Computed values

water-solvated [Ag(C2H8N2)(OH)] complex, distorted T-shaped, singlet, ligand bound by 2 amine N; ligand, in any protonation state: ethylenediamine by ωB97M-V/SMD//B3LYP-D4 with no outer waters => lowest Ag–N_amine Wiberg bond index 0.06, maximum Ag–N_amine Wiberg bond order to the ligand 0.24, Wiberg bond index (WBI) between Ag and the hydroxo ligand 0.30